Simulation summary

formula & system & method & remark & isotropic hyperfine interaction with the indium-115 nucleus [MHz] & smallest-magnitude eigenvalue of the In-115 hyperfine matrix [MHz] & principal ¹¹⁵In hyperfine coupling constant of intermediate magnitude [MHz] & principal value of A(¹¹⁵In) with the largest magnitude [MHz] \\
\hline
amorphous InGaZnO4 & In atom (neighbours O at 2.14, 2.16, 2.31 and 2.43 Å; nearest metal Zn at 3.01 Å; 2.47 Å from the defect) with the most spin in its sphere at an O vacancy holding one H (charge 0; as H on metal; the missing O was bonded to 1 In, 1 Ga and 1 Zn; nearest metals Ga at 1.8 Å, Zn at 2.1 Å, In at 2.5 Å, Zn at 2.7 Å and Zn at 3.2 Å) & LAK on r2SCAN geometries & not checked against measurements; a learned potential made the glass; it may ionize in a larger cell; the isotropic part lacks core polarization; this form is never the stable one in HSE06 & 5957 & 5893 & 5895 & 6083 \\